Computed values

[hybrid DFT (HSE06)] 4H-SiC (P63mc), Mg on Si's site next to Ti on Si's site, on the quasi-cubic site of Si and the quasi-cubic site of Si, net spin 2 μB at charge 0 and 1 μB at charge -1 (remark: the spin is unsure): transition level above valence band (0/-1) = 0.63 eV, transition level below conduction band (0/-1) = 2.51 eV
[PBEsol ΔSCF on r2SCAN+rVV10 geometries] clean GaN(10-10) surface, F atom (bonded to B; one of 2 alike) of intact adsorbed BF3, coverage 1.01 × 10¹⁴ cm⁻² (remark: not checked against measurements; partly dissociated, with a bond stretched by over 18%): core-level F 1s binding-energy shift (relative to F bonded to B in gaseous BF3) = -4.29 eV
[DFT (r2SCAN)] unsaturated bond on a Ge atom bonded to three other Ge atoms, close to the interface of Al2O3 on Ge(001), 0.6 Å into the Ge from interface 2, the lower (001) face of Ge against Al2O3, total charge -1, reaction: Ge-H + H in a bond of the channel → bare Ge + H2 (remark: one path at one site in one model; the bonds that change differ from those named; the products have a lower arrangement; only H's modes are counted; not checked against measurements): zero-point correction to the forward barrier (with hydrogen) = -0.110 eV, zero-point correction to the forward barrier (with deuterium) = -0.078 eV, zero-point correction to the reverse barrier (with hydrogen) = -0.080 eV, zero-point correction to the reverse barrier (with deuterium) = -0.057 eV, zero-point correction to the reaction energy (with hydrogen) = -0.030 eV, zero-point correction to the reaction energy (with deuterium) = -0.021 eV
[r2SCAN+rVV10] isolated slab with 6 metal-atom layers built from bulk P21/c Hf0.5Zr0.5O2 in the (001) orientation, Hf and Zr in alternate planes, 2×1 cell, bare, doped with 1 N for O and 1 F for O per 53 Å² cell, dopants in the middle layers (remark: not checked against measurements): solution energy (taking up HF and NH3 and giving off H2O) = 1.854 eV per N
[rev-vdW-DF2] amorphous SiO2 slab bearing 4.1 OH per square nanometer of surface, band of the O-H stretch of hydrogen-bonded OH bonded to Si (one mode per cell) at the reacting site after the step O-H* + (O)2MoCl3* → (O)3MoCl2* + HCl (earlier: MoCl5 binds at O-H and loses Cl as HCl, then the grafted group loses Cl as HCl to another O-H), cell area 1.5 nm² (remark: one small patch, and a learned potential made the glass; the product may have lower forms): mean length of the stretching bonds = 0.984 Å
[r2SCAN on HSE06 geometries] O4 Si1 Zr1 (I4_1/amd), aluminum atom occupying a silicon lattice site adjacent to a nitrogen atom occupying an oxygen lattice site, charge +3, spin 1/2, about C1 symmetry, nucleus: Al with 4 O at 1.70 to 1.81 Å, part of the defect, 2.94 Å from the atom with the most spin: quadrupole coupling eQVzz/h of ²⁷Al = -12.9 MHz, net spin on the atom (in its Voronoi cell) = 0.000 electrons
[harmonic transition-state theory on r2SCAN+rVV10//rev-vdW-DF2] the reaction Si2H6* + Cl* → SiH3SiH2* + HCl* on Co/Si-terminated CoSi(100) precovered with 8.5 Cl per nm², 1.17 nm² cell (remark: the same calculation in rev-vdW-DF2 missed its lab check on clean surfaces' barriers; the surface itself rearranges; it may split as it lands; the layer rearranges into a higher form than its reference, and a lower one may exist; the slab's lower magnetic state isn't used): log10 of the forward rate constant in s⁻¹ (200 °C, per site at unit coverages) = -4.7, log10 of the forward rate constant in s⁻¹ (300 °C, per site at unit coverages) = -2.0, log10 of the forward rate constant in s⁻¹ (400 °C, per site at unit coverages) = -0.1
[hybrid DFT (HSE06)] Si on C's site near the interface of nitrided SiO2 on the polar faces of 4H-SiC, 3.8 Å into the 4H-SiC from interface 1, the Si face, (0001), of 4H-SiC against nitrided SiO2, at a site bonded to 4 Si (remark: one site in one model; shallow levels aren't counted): stable charge with the Fermi level at the VBM of 4H-SiC = 1 e, stable charge with the Fermi level at the CBM of 4H-SiC = 0.00 e
[r2SCAN+rVV10] amorphous InGaZnO4 with 6.9 OH per nm², band of the Zn-C stretch of CH2 bonded to C and Zn (mixed with the Ga-O stretch of O bonded to Ga, In and Zn; one mode per cell) at the reacting site after the step O-H* + ZnEt2 → O-ZnEt* + C2H6, 1.2 nm² cell (remark: not checked against measurements; one small patch, and a learned potential made the glass; noisy force constants; the product may have lower forms): infrared intensity (per cell, field normal to the surface) = 7.8 km/mol
[RPBE ΔSCF on r2SCAN+rVV10 geometries] clean RuAl(110) surface, C atom (bonded to H and 2 C, and to Ru of the surface; one of 5 alike) of intact adsorbed NiCp2, coverage 1.00 × 10¹⁴ cm⁻² (remark: its lab check passed, but had no case like this; partly dissociated, with a bond stretched by over 18%): core-level C 1s binding energy (from the Fermi level, calibrated to one measured line) = 284.02 eV
[rev-vdW-DF2 on r2SCAN+rVV10 geometries] CH2-bridged OSG (SiCOH) with CH2 at 25% of the bridging sites (modeled as Si32C16O48H32), reaction Si-C + H2S → Si-SH + H-C of one molecule with one Si-C bond, for the bond with the lowest-energy transition state found (remark: barely checked against measurements; the glass is a bond-switching model; probably about 0.2 eV too low, to judge by coupled cluster on molecules): activation barrier (from the molecule's lowest state beside the bond) = 2.31 eV
[G0W0@ωB97X-D3(BJ)//ωB97X-D3(BJ)] gaseous W(CO)4(NH3), name: amminetetracarbonyltungsten (remark: not checked against measurements): binding energy of occupied level 13 (counted from the highest, with levels of like energy grouped) = 18.6 eV, binding energy of occupied level 14 (counted from the highest, with levels of like energy grouped) = 18.8 eV, binding energy of occupied level 15 (counted from the highest, with levels of like energy grouped) = 18.9 eV, binding energy of occupied level 16 (counted from the highest, with levels of like energy grouped) = 30.1 eV, binding energy of occupied level 17 (counted from the highest, with levels of like energy grouped) = 32.9 eV, binding energy of occupied level 18 (counted from the highest, with levels of like energy grouped) = 33.9 eV
[DFT (r2SCAN)] excess Ni atom in non-crystalline MgSiO3, q = -1 e, Fermi level in mid-gap, arithmetic mean over the global-minimum sites of the cells (remark: not checked against measurements; a learned potential made the glass): solution energy (against bulk Ni) = 3.38 eV, solution energy (against a free Ni atom) = -1.21 eV
[LAK on r2SCAN geometries] amorphous In-Ga-O with In:Ga = 3:1, O atom (bonded to 2 In and 1 Ga; 1.89 Å from the defect) at interstitial H (charge +1; as a hydroxyl; nearest metals Ga at 2.5 Å, In at 2.5 Å, Ga at 2.7 Å, In at 2.7 Å and Ga at 3.0 Å) (remark: such values missed their lab check; a learned potential made the glass; includes a lasting rearrangement of the glass): quadrupole coupling C_Q of ¹⁷O = 4.12 MHz
[DFT (r2SCAN)] Nd:ZrO2 in the antipolar Pbca phase, 6.25 cation% Nd, with compensating V_O on 1.56% of O sites, on a (001) polar-phase template at 0% epitaxial strain, in its own energetically favored orientation, one Zr30Nd2O63 quasirandom configuration (remark: not checked against measurements): energy relative to the polar Pca21 film = -1.9 meV per formula unit
[rev-vdW-DF2//r2SCAN+rVV10] (2×1) phase of H-covered Ge(001), reaction SiCl4(g) + H* → SiCl3* + HCl(g) (exchange with a surface group; the two bonds swap partners) at a surface Sn atom next to Ge, 2.56 nm² surface cell (remark: not checked against measurements): reaction energy (from the separated reactants to the separated products) = 0.16 eV
[PBEsol on HSE06 geometries] monoclinic ZrO2 (P2_1/c), chlorine atom occupying an oxygen lattice site adjacent to a scandium atom occupying a zirconium lattice site, charge +1, spin 1/2, on the O site with 3 Zr at a mean 2.09 Å, about C1 symmetry, nucleus: Cl with 3 O at 2.40 to 2.73 Å, 1 Sc at 2.41 Å and 3 Zr at 2.54 to 3.09 Å, part of the defect, 2.4 Å from the atom with the most spin (remark: this charge is never the stable one; the sign means little, as η is near 1): quadrupole coupling eQVzz/h of ³⁵Cl = -18.9 MHz
[RPBE ΔSCF on r2SCAN+rVV10 geometries] clean C54 TiSi2(001) surface, surface Ti atom (bonded to 8 Si, and to Cl of the adsorbate; 0.1 Å above the adsorbate-free surface's top heavy atom; one of 4 alike) beside reacted GeCl4 (split into Ge (on Si) and 4 × Cl (on Ti)), coverage 0.64 × 10¹⁴ cm⁻² (remark: its lab check passed, but had no case like this; the thin slab distorts; the surface is metastable, as it has a lower form; other products may be lower): core-level Ti 2p3/2 binding-energy shift (relative to the substrate's own line) = 0.82 eV
[r2SCAN-D4//ωB97X-D3(BJ)] bimolecular gas-phase exchange MoOF4 + BCl3 → MoOClF3 + BCl2F (remark: not checked against measurements): transition-state enthalpy at 298 K (relative to the separated reactants, singlet path, step 2 of 2) = 8.9 kJ/mol
[ωB97M-V/SMD//B3LYP-D4] SiF3-Ge(GeH3)3 cluster model of SiGe at the third transition state of silicon–germanium bond scission by OH⁻ in water, 3 further explicit waters, etchant at 1 mol/L, associative path; at this point: Si-O forms: intrinsic atomic orbital charge on the central Si = 2.09 e, intrinsic atomic orbital charge on the leaving Ge = -0.42 e, Si-O Wiberg bond order (forming bond) = 0.06
[rev-vdW-DF2] reaction Cu(hfac)(cod)* → Cu(cyclo[CCH2CH2CHCHCH2CH2CH])(hfac)* + H* on Al-terminated θ-CuAl2(001) precovered with 21.9 Cu per nm², 1.83 nm² cell, cod: 1,5-cyclooctadiene, hfac: hexafluoroacetylacetonate (remark: this method missed its lab check on clean surfaces' barriers; the surface itself rearranges; counts from the reactant's rearranged layer; the layer is metastable; the clean surface was searched harder than the layer; it binds differently on the clean surface): energy of the transition state less that on the clean surface, both relative to the gas = 0.48 eV
[rev-vdW-DF2] reaction SiHCl3* → SiCl3* + H* on Si-terminated PtSi(011) (axes b < a < c) precovered with 3.8 CH2CHCH2 per nm², surface cell area 1.58 nm² (remark: this method missed its lab check on clean surfaces' barriers; the barrier may be too high, as the path starts above the reactants' lowest state; it binds differently on the clean surface): energy of the transition state less that on the clean surface, both relative to the gas = 0.61 eV
[r2SCAN ΔSCF] amorphous Ga-Zn oxide (Ga:Zn = 2:1), O atom (neighbours Ga at 1.88 Å (which has 4 O), Ga at 1.91 Å (4 O), Ga at 1.91 Å (4 O); 2.65 Å from the defect) at interstitial H (charge -1; as H on metal; nearest metals Zn at 1.7 Å, Zn at 1.7 Å, Ga at 2.5 Å, Ga at 3.1 Å and Ga at 3.3 Å) (remark: not checked against measurements; a learned potential made the glass; usually not the lowest form at this charge; includes a lasting rearrangement of the glass; without the cell's charged background, about 0.2 eV higher per unit of positive charge): core-level O 1s binding-energy shift (relative to its element's mean in the defect-free film) = 0.55 eV
[DFT (r2SCAN)] amorphous In-Ga-Zn-O (In:Ga:Zn = 5:1:6), O atom (bonded to 1 In, 1 Ga and 2 Zn; 3.54 Å from the defect) at an O vacancy with one H 3.3 Å away (charge -1; as H on metal; the missing O was bonded to 2 In and 2 Zn; the metals nearest to the vacant site are In at 1.6 Å, Zn at 1.8 Å, Zn at 2.0 Å, Zn at 2.3 Å and Zn at 3.6 Å) (remark: such values missed their lab check; a learned potential made the glass; it may ionize in a larger cell; metals trap two of the electrons, and in HSE06 such forms are almost never as stable as charge +1): quadrupole coupling C_Q of ¹⁷O = 1.72 MHz, field-gradient asymmetry η = 0.73
[RPBE//rev-vdW-DF2] reaction of gaseous HfF4 with 2 Si2H6(g) to give solid HfSi2, 2 SiF2(g) and 6 H2(g) (remark: this method missed its lab check, putting depositions too far uphill): electronic reaction energy = 2.85 eV, reaction free energy with each gas at 1 bar (200 °C) = -0.06 eV, reaction free energy with each gas at 1 bar (300 °C) = -0.60 eV, reaction free energy with each gas at 1 bar (400 °C) = -1.15 eV
[rev-vdW-DF2] otherwise H-covered Si(001)-2×1, band of the Si-Cl stretch of Cl bonded to Si (one mode per cell) at the reacting site before the step Cl* + H* → HCl(g) (with one atom from each of two neighbouring top atoms that aren't dimerised (SiH-Cl and SiH-H); each site atom also has an outer H), 2.4 nm² cell (remark: not checked against measurements): infrared intensity (per cell, field normal to the surface) = 23 km/mol
[hybrid DFT (HSE06)] β-Si3N4 (P6_3/m), iridium interstitial defect, charge +2, spin 1/2, about Ci symmetry, nucleus: Si with 4 N at 1.72 to 1.81 Å, 3.45 Å from the atom with the most spin, mean of 2 alike (remark: the isotropic part lacks core polarization): isotropic ²⁹Si hyperfine coupling a = 1.69 MHz, axial ²⁹Si hyperfine coupling b (A∥ = a + 2b) = -0.29 MHz
[harmonic transition-state theory on optB88-vdW//rev-vdW-DF2] the reaction ZrCp2Cl2* + AlCl2* → ZrCp2Cl* + AlCl3* on Al-terminated D023-ZrAl3(110) (remark: the same calculation in rev-vdW-DF2 missed its lab check on barriers; a lower minimum lies just before the saddle): log10 of the forward rate constant in s⁻¹ (200 °C, per site at unit coverages) = 13.0, log10 of the forward rate constant in s⁻¹ (300 °C, per site at unit coverages) = 13.1, log10 of the forward rate constant in s⁻¹ (400 °C, per site at unit coverages) = 13.1
[LAK ΔSCF on r2SCAN geometries] TiN(001)/a-HfO2/TiN(001) MIM structure with 5.2 added oxygen atoms per nm², N atom (bonded to 5 Ti at 2.06 to 2.10 Å; 3.0 Å from the defect's centre; 4.3 Å into the electrode from the electrode's other outer plane) at an N vacancy (4.3 Å into the electrode from the electrode's outer plane) in a stack (remark: atoms' shifts narrowly missed their lab check; one small model of the interface; the stack has a lower, rebuilt form; includes a wider rearrangement of the stack): core-level N 1s binding energy (from the Fermi level, calibrated to one measured line) = 396.58 eV, core-level N 1s binding-energy shift (relative to the mean line inside the electrode without the defect) = -0.66 eV
[r2SCAN + transition-state theory with a kT/h prefactor] unbroken Si-O bond near the HfO2/SiO2/Si0.75Ge0.25(001) interface (Si0.75Ge0.25 strained to Si), 1.7 Å into the amorphous SiO2 from interface 1, the upper (001) face of Si0.75Ge0.25 against SiO2, total charge 0, reaction: among the atoms of Si-O + H2O, a step that breaks Hf-O and O-H and forms O-H and Si-O (remark: one path at one site in one model; a more direct path may be much lower; an end point may not be fully relaxed; not checked against measurements): log10 of the zero-point-corrected forward rate per second (at 125 °C) = -24.1, log10 of the zero-point-corrected forward rate per second (at 400 °C) = -8.8, log10 of the zero-point-corrected reverse rate per second (at 125 °C) = 5.8, log10 of the zero-point-corrected reverse rate per second (at 400 °C) = 9.0
[r2SCAN+rVV10] H-covered In0.5Ga0.5P(001) (2×2), band of the bend of PH bonded to Ga, In and P (the higher in wavenumber of 2 such; one mode per cell) at the reacting site before the step Zn(CH3)2(g) + H* → ZnCH3* + CH4(g) (at a surface P atom; with one H on each dimer), cell area 1.3 nm² (remark: not checked against measurements): infrared intensity (per cell, field normal to the surface) = 0.1 km/mol
[DFT-PBEsol] AlN, layered hexagonal, buckling suppressed by constraint, cation-site dopants Mg (12.5%) and W (4.17%), no applied stress, one SQS realization with cell contents Al40Mg6W2N48 (remark: not checked against measurements): lattice constant a = 3.343 Å, lattice constant c = 4.196 Å